Computed values

Re2GaC (space group No. 194) by r2SCAN-L → density of states within about 0.2 eV of the Fermi energy 0.817 states/eV per atom
W3Nb3Pt2 (space group No. 25) by r2SCAN+SOC → density of states within about 0.2 eV of the Fermi energy 1.116 states/eV per atom